1. BaNaAs [P-62m]: DFT (r2SCAN) ρ 4.29 g/cm^3, formation energy ΔE<sub>cp</sub> relative to the most competing phases -74 meV/atom, E<sub>coh</sub> 3.07 eV atom⁻¹
2. UNa<sub>2</sub>O<sub>4</sub> [Pbca]: DFT (r2SCAN) ρ 5.75 g/cm^3, formation energy ΔE<sub>cp</sub> relative to the most competing phases 18 meV/atom, E<sub>coh</sub> 5.51 eV atom⁻¹; vs lab value: UNa2O4 (orthorhombic, Fmmm): density = 5.51 g/cm³